Calculations on TiF₂(H₂O)₄²⁺ (aq) (singlet with an octahedral ligand arrangement) with ωB97M-V/SMD//B3LYP-D4 with no outer waters yield a HOMO energy of -13.414 eV, a LUMO energy (may be a diffuse state) of -1.724 eV, a continuum solvation energy of -1033.2 kJ/mol and a dipole moment (about the center of mass) of 14.34 D.

With r²SCAN+rVV10, we obtain for an unsupported (001) nanosheet comprising 6 cationic layers of m-ZrO₂ (P21/c) (after adsorption of 1 NH₃ per 27 Å² on each of the two surfaces) (remark: not checked against measurements) a change from the bulk in the spacing between cation layers 1 and 2 (counted from the surface, mean of both faces) of 0.5 %, a change from the bulk in the spacing between cation layers 2 and 3 (counted from the surface, mean of both faces) of 0.3 % and a change from the bulk in the spacing between cation layers 3 and 4 (counted from the surface, mean of both faces) of 0.4 %.